DFT (PBEsol) gives the band of the Si-O stretch of OH bonded to Si (mixed with the motion of the slab's own bonds; bend of OH bonded to Si; the higher in wavenumber of 2 such; 2 modes per cell) at the reacting site after the step O-SiH2I* + H2O → O-SiH2(OH)* + HI (earlier: SiH2I2 binds at O-H and loses I as HI) on α-cristobalite SiO2(101) slab bearing 4.9 single silanols (≡Si-OH) per square nanometer of surface (lateral cell size 1.6 nm²) (remark: not checked against measurements; the product may have lower forms; rough, from few k-points) an infrared band strength per cell, summed over the two in-plane axes of 100 km/mol.

r2SCAN with semicore states gives a Ga atom (bonded to 5 O at 1.82 to 1.96 Å) in amorphous In-Ga mixed oxide with a molar In-to-Ga ratio of 1:5 (defect-free, melt-quenched sample 5) (remark: such values missed their lab check; a learned potential made the glass) a C_Q(⁷¹Ga) of 18.4 MHz.

HSE06 on r2SCAN geometries predicts that an O atom (bonded to 4 In; 2.78 Å from the defect) at an O vacancy (charge 0; the missing O was bonded to 3 In and 1 Zn; nearest metals In at 2.0 Å, In at 2.2 Å, In at 2.5 Å, Zn at 3.3 Å and In at 3.5 Å) in amorphous In-Zn oxide (In:Zn = 5:1) (remark: such values missed their lab check; a learned potential made the glass; it may ionize in a larger cell) has a ¹⁷O quadrupolar coupling constant C_Q of -2.95 MHz.

r2SCAN+rVV10 predicts that the reaction Si2H6(g) → SiH3* + SiH3* (dissociative adsorption; SiH3 goes to the Ga atom and SiH3 to the P atom) at the two atoms of one dimer (bare Ga and bare P) on clean GaP(001)-2×4 mixed-dimer model (periodic cell with a 2.36 nm² cross section) (remark: not checked against measurements; the path's product lies well above the lowest) has a ΔE_rxn (separated reactants → product) of 0.05 eV.

rev-vdW-DF2 gives the surface reaction MoOF4_ads → MoF4_ads + O_ads on Mo(110) with 10.7 × 10¹⁴ cm⁻² of preadsorbed CO (simulation cell of 1.12 nm² in the surface plane) (remark: this method missed its lab check on clean surfaces' barriers; the barrier may be far too high, as the path may not begin at the reactant's lowest pose; the saddle has no imaginary mode on a rigid slab; any barrier to entering the layer is left out) an Ea,app (from the gas-phase reactant) of -0.28 eV.

HSE06 ΔSCF predicts that an O atom (bonded to 3 Al at 1.75 to 2.01 Å; 3.2 Å from the defect's centre; 3.0 Å into the amorphous Al2O3 from the interface) at an O vacancy with added S (charge +2; 5.6 Å into the amorphous Al2O3 from the interface) in a stack of amorphous Al2O3 on an amorphous InGaZnO4 substrate (remark: atoms' shifts narrowly missed their lab check; one small model of the interface; includes a wider rearrangement of the stack) has a ΔEB(O 1s) relative to the same atom in the defect-free system of 0.48 eV.

HSE06 ΔSCF on r2SCAN geometries gives an In atom (with a share of the trapped electrons; neighbours O at 2.11, 2.22 and 2.59 Å; nearest metal Zn at 2.64 Å; 3.1 Å from the defect) at interstitial H (charge -1; as a hydroxyl; nearest metals In at 2.6 Å, In at 2.6 Å, Ga at 2.7 Å, Ga at 2.8 Å and Ga at 3.0 Å) in a-InGaZnO (In:Ga:Zn = 1:2:1) (remark: not checked against measurements; a learned potential made the glass; metals trap two of the electrons, and in HSE06 such forms are almost never as stable as charge +1; includes a lasting rearrangement of the glass; without the cell's charged background, about 0.2 eV higher per unit of positive charge) a core-electron binding energy shift ΔCEBE of In 3d from the In mean in the defect-free film of 0.34 eV.

rev-vdW-DF2 predicts that CH3NC(CH3)NCH2 adsorbed on the Ru(10-15) surface precovered with 23.6 × 10^14 B atoms/cm² (simulation cell of 1.35 nm² in the surface plane) (remark: the surface itself rearranges; the search may have missed a lower arrangement of the layer) has a net Bader charge of the adsorbate of -1.35 e, an adsorbate-induced work function change of -1.26 eV and a highest-frequency harmonic mode of the adsorbate of 3066 cm⁻¹.